DFT results

When a sheet of GeSb2STe3 (-3% uniaxial strain in its plane, at right angles to a shortest lattice vector) is calculated with PBEsol (remark: doubtful: the gap is so narrow that the bands may be inverted), the electron effective mass is 0.25 m_e. We ran r²SCAN+rVV10 on orthorhombic Al3B5N8 in #38 and found that its electron effective mass is 0.52 m_e. We ran PBE+D3(BJ) on HfSn3S8 in C2/m (+1.5% biaxial strain in the (100) plane, other dimensions held) and found that its electron effective mass is 0.48 m_e. We ran WC on rhombohedral CdZnHf2O6 in #146 and found that its electron effective mass is 0.40 m_e. When tetragonal Sr2ZrPbO6 in #123 is calculated with PBEsol, the electron effective mass is 0.21 m_e. When YSc6InN8 in C2/m is calculated with AM05, the electron effective mass is 0.26 m_e. We ran rVV10 on orthorhombic BN in #42 ([100] axis strained uniaxially by +1.2%) and found that its electron effective mass is 0.48 m_e. When trigonal Mo2S2SeTe in #156 is calculated with rVV10 (remark: doubtful), the electron effective mass is 0.76 m_e. We ran mBJ on trigonal YLuAl2O6 in #164 and found that its electron effective mass is 0.46 m_e. We ran rev-vdW-DF2 on rhombohedral NaSbF4 in #166 (remark: doubtful) and found that its electron effective mass is 1.48 m_e. When orthorhombic Na6Cl5Br in #65 (-1.5% equibiaxial strain in (010)) is calculated with PBE, the electron effective mass is 0.38 m_e. When rhombohedral Li8HfO6 in #148 (at the lattice parameters of Li8CeO6) is calculated with PBEsol, the electron effective mass is 0.60 m_e. We ran PBE on orthorhombic SeSnO4 in #65 and found that its electron effective mass is 0.44 m_e. We ran vdW-DF-C09 on orthorhombic SnSiO4 in #31 (+0.5% equibiaxial strain in (001)) and found that its electron effective mass is 0.28 m_e. When tetragonal Rb4KNaAu2O2 in #123 is calculated with PBEsol, the electron effective mass is 0.33 m_e. When trigonal ScInGaN3 in #156 (-0.8% equibiaxial strain in (10-10)) is calculated with WC (remark: doubtful), the electron effective mass is 0.37 m_e.